With HSE06 at r2SCAN's lattice, we obtain for a pair made of a N-on-O substitution and a Sr-on-Hf substitution in ferroelectric orthorhombic hafnium oxide (charge state 0, 3-fold coordinated O site, C1 symmetry) a bond length N-O (at the defect) of 1.375 Å.
Calculations on a pair made of a Hf-on-Si substitution and a N-on-O substitution in alpha-quartz silica (q = +2, point group C1) with RPBE at r2SCAN's lattice yield a bond length N-O (at the defect) of 1.341 Å.